Calculated properties

* Pb3HfTi2O9 (P4mm): PBE formation energy -2.36 eV/atom